the gas-phase dissociation GeMeCl2⁻ → GeMeCl + Cl⁻ / ωB97M-V//ωB97X-D3(BJ) (remark: not checked against measurements) / 0 K dissociation energy 1.90 eV
Mo(321) with adsorbed MoOI$_{3}$ / rev-vdW-DF2 (remark: a pose with a barely broken bond is lower; some starts fell apart, so it may be short-lived) / nearest-neighbour distance from adsorbate Mo to surface Mo 2.58 Å / d$_{min}$(I–Mo), adsorbate I to surface Mo 2.81 Å / d$_{min}$(O–Mo), adsorbate O to surface Mo 1.97 Å / longest Mo-I bond length in the adsorbate 3.01 Å / Mo–O bond length in the adsorbate 2.06 Å